Simulation summary

According to r2SCAN+rVV10, an N atom (in F4H2MoN; bonded to 2 H and Mo) of the adsorbed product of the step N-MoF5* + NH3 → N-MoF4(NH2)* + HF (earlier: MoF6 binds at N-H and loses F as HF) on Si<sub>3</sub>N<sub>4</sub>(0001) (β phase, NH<sub>2</sub>: 6.0 nm⁻², NH: 6.0 nm⁻²) (surface coverage 0.67 nm⁻²) (remark: the product may have lower forms) has a N–H bond length of 1.01 Å, a N–Mo bond length of 1.93 Å and a height z (z = 0 at the top heavy atom of the adsorbate-free surface) of 2.6 Å. According to r2SCAN+rVV10, an N atom (in H3N2; bonded to H and N, and to 2 Ru of the surface) of the adsorbed product of the step N2H4 → NHNH2* + H* (N2H4 dissociates at a bond to H) on adsorbate-free Ru (0001) facet (surface coverage 0.99 nm⁻²) (remark: the product may have lower forms) has a N–H bond length of 1.02 Å, a N–N bond length of 1.45 Å, a N–Ru(surf) bond length of 2.11 Å and a height z (z = 0 at the top heavy atom of the adsorbate-free surface) of 1.7 Å. At the r2SCAN+rVV10 level, an N atom (in C3H10N, which has no bond to the surface; bonded to H and 3 C; donating an H bond to O) of reacted NMe3 (turned into C3H10N (with H from the slab, with no bond to the surface)) on amorphous SiO2 with 4.1 OH per nm² (coverage 0.69 per nm²) (remark: one small patch, and a learned potential made the glass; the surface is metastable, as it has a lower form; other products may be lower) shows a N–H bond length of 1.09 Å, a N–C bond length of 1.48 Å, a H···acceptor distance of the hydrogen bond donated to O of 1.54 Å and a height z (z = 0 at the top heavy atom of the adsorbate-free surface) of -0.6 Å. At the r2SCAN+rVV10 level, an N atom (bonded to 3 H, and to Mo of the surface) of intact adsorbed NH3 on half-monolayer (2×1) phase of O in triply coordinated sites on Mo(110) (surface coverage 0.89 nm⁻²) shows a N–H bond length of 1.02 Å, a N–Mo(surf) bond length of 2.30 Å and a height z (z = 0 at the top heavy atom of the adsorbate-free surface) of 1.2 Å.